Relaxed structures from a DFT study of Ir on Ga's site in Ga7AlAs8 (F-43m)

They can include metastable forms and reference structures, such as a clean host or a free molecule. Learned potentials proposed many of the starting structures, and made any amorphous part.

A periodic cell (Al4As32Ga27Ir, charge +1, net moment 1 μB), relaxed in DD-RSH-CAM with forces of up to 0.12 eV/Å left:
64
Lattice="0 11.3396 0 -11.3396 0 0 0 0 11.3396" pbc="T T T"
Al -0.019 5.663 0.009
Ga -2.852 8.496 0.025
Al -5.684 11.328 0.009
As -1.383 1.319 1.379
As -7.087 1.422 1.402
As -4.242 4.236 1.408
As -9.925 4.257 1.401
As -7.111 7.102 1.409
As -1.427 7.076 1.417
As -4.272 9.92 1.418
As -10.029 9.962 1.377
Ga -8.529 0.042 2.814
Ga -11.303 2.818 2.816
Ga -5.672 2.835 2.832
Ga -8.513 5.673 2.831
Ga -2.846 5.667 2.838
Ga -5.681 8.5 2.837
Ga -0.035 8.495 2.842
Ga -2.85 11.311 2.842
As -4.252 1.416 4.243
As -1.417 4.236 4.235
As -7.09 4.257 4.246
As -9.928 7.094 4.245
As -7.111 9.929 4.235
As -9.94 1.405 4.273
As -4.272 7.075 4.262
As -1.425 9.92 4.263
Ga -5.676 0.017 5.668
Ga -8.506 2.841 5.666
Ga -2.841 2.835 5.665
Ga -11.328 5.67 5.667
Al -5.682 5.662 5.674
Ga -8.511 8.506 5.666
Ga -2.846 8.5 5.669
Al -0.018 11.329 5.677
As -7.096 1.423 7.085
As -1.413 1.422 7.081
As -9.923 4.252 7.086
As -4.256 4.257 7.083
As -7.088 7.09 7.081
As -1.418 7.103 7.1
As -9.925 9.935 7.08
As -4.243 9.928 7.101
Ga -8.509 0.004 8.5
Ga -2.823 0.041 8.521
Ga -5.677 2.841 8.497
Ga -0.002 2.837 8.5
Ga -8.506 5.672 8.498
Ga -2.839 5.673 8.504
Ga -11.304 8.522 8.52
Ga -5.673 8.507 8.504
As -4.282 1.407 9.932
As -7.096 4.252 9.915
As -1.411 4.256 9.916
As -9.94 7.065 9.933
As -4.253 7.093 9.92
As -7.09 9.935 9.916
As -9.961 1.385 9.951
As -1.384 9.96 10.017
Ir 0 0.009 11.329
Ga -8.509 2.836 11.334
Ga -2.822 2.815 11.297
Ga -5.676 5.67 11.322
Ga -8.53 8.524 11.297

A periodic cell (Al4As32Ga27Ir), relaxed in DD-RSH-CAM with forces of up to 0.14 eV/Å left:
64
Lattice="0 11.3396 0 -11.3396 0 0 0 0 11.3396" pbc="T T T"
Al -0.018 5.655 0.014
Ga -2.846 8.494 0.022
Al -5.684 11.322 0.014
As -1.363 1.22 1.362
As -7.101 1.412 1.404
As -9.927 4.24 1.404
As -4.236 4.221 1.401
As -7.12 7.104 1.401
As -1.431 7.066 1.427
As -4.274 9.909 1.427
As -10.121 9.974 1.363
Ga -8.569 0.008 2.786
Ga -11.331 2.772 2.786
Ga -5.676 2.825 2.826
Ga -2.844 5.649 2.84
Ga -8.514 5.664 2.826
Ga -5.692 8.495 2.839
Ga -0.027 8.488 2.849
Ga -2.85 11.313 2.847
As -4.252 1.42 4.246
As -1.406 4.221 4.232
As -7.086 4.253 4.245
As -9.919 7.088 4.246
As -7.119 9.933 4.232
As -9.941 1.399 4.268
As -4.267 7.074 4.261
As -1.433 9.908 4.271
Ga -5.661 0.01 5.658
Ga -8.505 2.835 5.66
Ga -2.833 2.827 5.67
Ga -11.33 5.679 5.657
Al -5.678 5.661 5.673
Ga -8.513 8.508 5.671
Ga -2.845 8.494 5.688
Al -0.018 11.322 5.678
As -7.067 1.427 7.063
As -1.409 1.413 7.093
As -9.913 4.274 7.062
As -4.251 4.254 7.082
As -7.085 7.089 7.082
As -1.406 7.104 7.116
As -9.927 9.932 7.093
As -4.236 9.933 7.116
Ga -8.479 0.016 8.473
Ga -5.664 2.834 8.502
Ga -11.324 2.862 8.472
Ga -8.506 5.677 8.502
Ga -2.832 5.664 8.511
Ga -5.676 8.508 8.511
Ga -2.788 0.01 8.563
Ga -11.329 8.551 8.563
As -9.861 1.48 9.847
As -4.272 1.398 9.938
As -1.409 4.24 9.923
As -7.068 4.272 9.909
As -9.942 7.067 9.938
As -4.248 7.092 9.916
As -7.1 9.932 9.924
As -1.359 9.98 10.111
Ir -11.237 0.101 11.239
Ga -2.788 2.77 11.327
Ga -8.483 2.857 11.316
Ga -5.661 5.679 11.325
Ga -8.57 8.552 11.328

A periodic cell (Al4As32Ga27Ir, charge -1, net moment 1 μB), relaxed in DD-RSH-CAM with forces of up to 0.12 eV/Å left:
64
Lattice="0 11.3396 0 -11.3396 0 0 0 0 11.3396" pbc="T T T"
Ga -2.826 2.811 0.021
Al -0.016 5.655 0.01
Ga -8.53 8.513 0.02
Ga -2.847 8.493 0.015
Al -5.685 11.325 0.01
As -1.411 1.282 1.315
As -10.06 9.925 1.314
As -7.104 1.409 1.408
As -9.93 4.236 1.408
As -4.259 4.252 1.415
As -7.089 7.081 1.415
As -1.423 7.071 1.427
As -4.268 9.918 1.426
Ga -2.838 0.018 2.818
Ga -5.679 2.825 2.83
Ga -0.034 2.767 2.764
Ga -8.515 5.661 2.83
Ga -2.841 5.66 2.844
Ga -11.324 8.5 2.819
Ga -5.68 8.5 2.843
Ga -8.575 11.306 2.763
As -9.954 1.386 4.233
As -1.408 4.228 4.239
As -7.113 9.932 4.238
As -1.415 9.926 4.232
As -4.257 1.419 4.255
As -7.092 4.247 4.253
As -9.92 7.083 4.255
As -4.256 7.085 4.274
Ga -8.524 2.816 5.648
Ga -5.664 0.007 5.663
Ga -2.831 2.824 5.676
Ga -11.332 5.676 5.663
Al -5.677 5.662 5.672
Ga -8.516 8.509 5.676
Ga -2.821 8.519 5.674
Al -0.016 11.323 5.675
As -7.081 1.419 7.062
As -1.407 1.412 7.102
As -9.921 4.26 7.062
As -4.254 4.255 7.085
As -7.084 7.086 7.084
As -1.401 7.114 7.11
As -9.928 9.933 7.102
As -4.225 9.939 7.11
Ga -8.491 0.028 8.503
Ga -11.313 2.849 8.502
Ga -5.67 2.825 8.499
Ga -8.514 5.67 8.498
Ga -2.826 5.67 8.505
Ga -5.67 8.514 8.505
Ga 0 8.556 8.582
Ga -2.781 11.338 8.584
As -4.27 1.409 9.942
As -9.871 1.47 9.874
As -1.42 4.242 9.928
As -7.069 4.271 9.904
As -9.931 7.068 9.941
As -4.253 7.087 9.912
As -7.097 9.92 9.928
As -1.365 9.971 10.111
Ir -11.254 0.085 11.247
Ga -8.487 2.853 11.309
Ga -5.663 5.677 11.326

A periodic cell (Al4As32Ga27Ir, charge -4), relaxed in DD-RSH-CAM:
64
Lattice="0 11.3396 0 -11.3396 0 0 0 0 11.3396" pbc="T T T"
Al -0.011 5.651 -0.001
Al -5.681 11.324 -0.001
Ga -2.829 2.807 0.066
Ga -8.546 8.533 0.062
As -1.37 1.372 1.345
As -9.996 9.997 1.328
As -7.105 1.405 1.409
As -9.934 4.222 1.409
As -4.278 4.294 1.411
As -7.074 7.078 1.411
As -1.401 7.115 1.393
As -4.224 9.926 1.394
Ga -2.789 0.067 2.775
Ga -5.672 2.828 2.822
Ga -0.081 2.801 2.808
Ga -8.512 5.654 2.822
Ga -2.83 5.698 2.81
Ga -11.256 8.546 2.776
Ga -5.648 8.508 2.814
Ga -8.546 11.264 2.792
As -9.947 1.395 4.237
As -4.254 1.417 4.247
As -7.075 9.913 4.244
As -1.401 9.93 4.208
As -7.099 4.235 4.255
As -1.43 4.279 4.252
As -9.917 7.072 4.25
As -4.269 7.07 4.253
Ga -5.686 0.026 5.646
Ga -2.831 8.514 5.624
Ga -8.532 2.813 5.67
Ga -2.829 2.823 5.669
Ga -11.32 5.665 5.659
Al -5.685 5.652 5.67
Ga -8.513 8.503 5.668
Al -0.012 11.323 5.673
As -1.432 7.071 7.044
As -4.278 9.914 7.029
As -7.097 1.402 7.082
As -1.42 1.399 7.104
As -9.947 4.239 7.085
As -4.266 4.235 7.085
As -7.099 7.069 7.086
As -9.935 9.913 7.102
Ga -5.674 2.807 8.515
Ga -8.532 5.657 8.51
Ga -2.831 5.652 8.498
Ga -5.672 8.501 8.492
Ga -0.082 8.514 8.523
Ga -2.829 11.258 8.516
Ga -8.558 0.064 8.553
Ga -11.272 2.76 8.564
As -4.243 1.391 9.933
As -7.096 4.243 9.919
As -1.422 4.22 9.924
As -9.947 7.089 9.93
As -4.257 7.074 9.903
As -7.104 9.913 9.919
As -10.019 1.306 10.018
As -1.371 9.978 9.951
Ga -8.557 2.772 11.256
Ga -5.687 5.675 11.298
Ga -2.79 8.544 11.253
Ir -0.044 11.329 11.333

A periodic cell (Al4As32Ga27Ir, charge -3, net moment 1 μB), relaxed in DD-RSH-CAM with forces of up to 0.11 eV/Å left:
64
Lattice="0 11.3396 0 -11.3396 0 0 0 0 11.3396" pbc="T T T"
Al -0.011 5.65 0.001
Ga -8.585 8.555 0.043
Al -5.684 11.325 0
Ga -2.785 2.777 0.063
As -10.075 10.045 1.278
As -7.115 1.404 1.406
As -1.342 1.371 1.433
As -9.931 4.227 1.408
As -4.261 4.251 1.403
As -7.091 7.099 1.395
As -1.409 7.102 1.399
As -4.223 9.931 1.39
Ga -2.806 0.051 2.802
Ga -5.681 2.819 2.822
Ga -0.055 2.834 2.844
Ga -8.514 5.669 2.812
Ga -2.834 5.68 2.813
Ga -5.658 8.518 2.805
Ga -11.279 8.556 2.766
Ga -8.584 11.279 2.769
As -9.94 1.4 4.245
As -7.101 4.245 4.246
As -9.925 7.09 4.234
As -4.275 7.075 4.247
As -7.092 9.925 4.225
As -1.412 9.922 4.22
As -4.267 1.414 4.256
As -1.435 4.281 4.271
Ga -2.836 8.51 5.643
Ga -5.681 0.009 5.655
Ga -8.514 2.809 5.671
Ga -2.834 2.816 5.675
Ga -11.315 5.664 5.658
Al -5.685 5.654 5.67
Ga -8.517 8.513 5.657
Al -0.013 11.321 5.668
As -1.435 7.051 7.042
As -7.083 1.4 7.086
As -1.413 1.398 7.104
As -9.929 4.234 7.088
As -4.265 4.234 7.088
As -7.103 7.077 7.078
As -9.934 9.918 7.097
As -4.262 9.923 7.071
Ga -8.545 0.052 8.532
Ga -11.28 2.777 8.548
Ga -5.662 2.799 8.524
Ga -8.516 5.652 8.514
Ga -2.838 5.65 8.507
Ga -5.68 8.501 8.502
Ga -0.055 8.477 8.488
Ga -2.784 11.259 8.546
As -4.227 1.381 9.94
As -7.081 4.24 9.921
As -1.417 4.222 9.924
As -9.942 7.077 9.923
As -4.271 7.067 9.912
As -7.111 9.915 9.921
As -9.966 1.341 9.983
As -1.341 9.888 9.951
Ir -0.109 0.065 11.257
Ga -8.544 2.796 11.269
Ga -5.68 5.665 11.316
Ga -2.805 8.52 11.271

A periodic cell (Al4As32Ga27Ir, charge -2), relaxed in DD-RSH-CAM with forces of up to 0.16 eV/Å left:
64
Lattice="0 11.3396 0 -11.3396 0 0 0 0 11.3396" pbc="T T T"
Ir -11.299 0.082 0.045
Ga -2.872 2.88 0.025
Al -0.004 5.65 0
Ga -8.462 8.452 0.01
As -9.988 9.863 1.225
As -1.484 1.384 1.295
As -7.1 1.402 1.395
As -9.923 4.226 1.399
As -4.287 4.289 1.432
As -7.044 7.053 1.431
As -1.41 7.072 1.416
As -4.244 9.918 1.412
Ga -8.585 11.277 2.722
Ga -2.82 0.045 2.789
Ga -5.678 2.815 2.828
Ga -0.055 2.772 2.751
Ga -8.51 5.652 2.826
Ga -2.829 5.668 2.844
Ga -11.284 8.517 2.77
Ga -5.656 8.505 2.839
As -9.951 1.379 4.208
As -1.404 4.229 4.243
As -9.916 7.082 4.244
As -7.11 9.933 4.223
As -1.394 9.932 4.197
As -4.253 1.412 4.256
As -7.086 4.241 4.251
As -4.244 7.089 4.281
Ga -8.521 2.801 5.637
Ga -5.66 0.003 5.659
Ga -2.819 2.811 5.677
Ga -11.32 5.669 5.656
Al -5.669 5.657 5.673
Ga -8.512 8.508 5.667
Ga -2.797 8.532 5.657
Al -0.004 11.317 5.667
As -7.081 1.403 7.059
As -1.39 1.403 7.109
As -9.922 4.238 7.06
As -4.243 4.246 7.082
As -7.078 7.086 7.079
As -1.387 7.111 7.089
As -9.919 9.927 7.106
As -4.202 9.947 7.103
Ga -8.506 0.044 8.528
Ga -11.275 2.812 8.538
Ga -5.664 2.81 8.49
Ga -8.501 5.646 8.484
Ga -2.813 5.672 8.493
Ga -5.647 8.513 8.492
Ga -0.003 8.546 8.589
Ga -2.74 11.315 8.614
As -9.936 1.372 9.944
As -4.252 1.41 9.937
As -7.071 4.244 9.902
As -1.411 4.242 9.914
As -9.909 7.05 9.923
As -4.239 7.085 9.906
As -7.081 9.911 9.912
As -1.292 9.978 10.135
Ga -8.515 2.813 11.277
Ga -5.662 5.671 11.308
Ga -2.812 8.505 11.325
Al -5.672 11.319 11.338

A periodic cell (Al4As32Ga27Ir, charge -2, net moment 2 μB), relaxed in DD-RSH-CAM with forces of up to 0.10 eV/Å left:
64
Lattice="0 11.3396 0 -11.3396 0 0 0 0 11.3396" pbc="T T T"
Ga -2.806 2.783 0.033
Al -0.002 5.649 0
Ga -8.543 8.528 0.027
Al -5.672 11.323 0
As -1.376 1.305 1.369
As -7.096 1.393 1.413
As -9.934 4.22 1.411
As -4.248 4.252 1.408
As -7.083 7.083 1.409
As -1.399 7.088 1.407
As -4.24 9.923 1.41
As -10.016 9.977 1.351
Ga -2.82 0.026 2.821
Ga -5.67 2.818 2.821
Ga -0.042 2.771 2.798
Ga -8.512 5.653 2.817
Ga -2.816 5.666 2.824
Ga -11.293 8.524 2.806
Ga -5.661 8.506 2.826
Ga -8.551 11.287 2.794
As -7.08 4.248 4.243
As -1.401 4.246 4.247
As -9.915 7.076 4.244
As -4.257 7.065 4.248
As -7.083 9.922 4.244
As -1.414 9.911 4.24
As -9.923 1.4 4.251
As -4.256 1.413 4.255
Ga -5.66 0 5.661
Ga -8.505 2.822 5.659
Ga -2.817 2.816 5.667
Ga -11.323 5.673 5.662
Al -5.669 5.656 5.671
Ga -8.51 8.505 5.663
Ga -2.827 8.497 5.664
Al -0.003 11.322 5.663
As -7.063 1.413 7.068
As -1.404 1.394 7.094
As -4.245 4.24 7.077
As -9.915 4.26 7.07
As -7.087 7.078 7.076
As -1.406 7.082 7.089
As -9.929 9.921 7.092
As -4.247 9.918 7.082
Ga -8.491 0.023 8.491
Ga -11.296 2.82 8.499
Ga -5.656 2.82 8.509
Ga -8.505 5.665 8.508
Ga -2.822 5.655 8.506
Ga -5.665 8.498 8.502
Ga -0.038 8.54 8.55
Ga -2.791 11.285 8.543
As -9.863 1.445 9.874
As -4.245 1.388 9.925
As -1.407 4.225 9.925
As -7.068 4.256 9.917
As -9.937 7.079 9.926
As -4.243 7.079 9.914
As -7.09 9.916 9.92
As -1.362 9.974 10.025
Ir -11.26 0.096 11.254
Ga -8.495 2.824 11.302
Ga -5.659 5.674 11.317
Ga -2.81 8.517 11.303

A periodic cell (Al4As32Ga27Ir, charge -1, atomic moments summing to 0.7 μB), relaxed in r2SCAN:
64
Lattice="0 11.3396 0 -11.3396 0 0 0 0 11.3396" pbc="T T T"
Ga -2.773 2.776 0.022
Al -0.01 5.657 0.015
Al -5.676 11.323 0.016
As -1.326 1.298 1.417
As -7.103 1.414 1.412
As -9.923 4.242 1.421
As -4.24 4.232 1.411
As -7.101 7.106 1.406
As -1.426 7.08 1.425
As -4.23 9.922 1.417
As -10.086 9.969 1.372
Ga -8.572 0.004 2.797
Ga -2.822 0.015 2.839
Ga -5.676 2.827 2.832
Ga -0.014 2.818 2.83
Ga -8.504 5.669 2.828
Ga -2.84 5.665 2.837
Ga -5.668 8.517 2.823
Ga -0.006 8.494 2.845
As -7.102 9.934 4.234
As -9.938 1.414 4.271
As -4.257 1.421 4.258
As -7.088 4.252 4.252
As -1.417 4.255 4.259
As -9.912 7.082 4.257
As -4.269 7.085 4.253
As -1.427 9.913 4.259
Ga -5.664 0.013 5.667
Ga -8.498 2.828 5.669
Ga -2.832 2.829 5.678
Ga -11.326 5.673 5.666
Al -5.672 5.663 5.676
Ga -8.504 8.511 5.671
Ga -2.841 8.501 5.674
Al -0.01 11.323 5.682
As -7.068 1.419 7.083
As -1.41 1.414 7.102
As -4.251 4.245 7.094
As -9.905 4.265 7.074
As -7.088 7.087 7.088
As -1.417 7.081 7.084
As -9.923 9.918 7.098
As -4.239 9.929 7.108
Ga -8.503 0.023 8.495
Ga -11.312 2.849 8.49
Ga -5.651 2.82 8.519
Ga -8.498 5.67 8.512
Ga -2.832 5.662 8.51
Ga -5.676 8.507 8.511
Ga -0.014 8.51 8.521
Ga -2.772 11.319 8.564
As -4.238 1.391 9.949
As -9.885 1.455 9.883
As -1.411 4.237 9.925
As -7.068 4.255 9.921
As -9.938 7.07 9.926
As -4.257 7.081 9.918
As -7.103 9.926 9.925
As -1.325 9.925 10.041
Ir -11.264 0.076 11.266
Ga -8.504 2.844 11.315
Ga -5.664 5.672 11.327
Ga -8.572 8.544 11.338
Ga -2.821 8.501 11.323
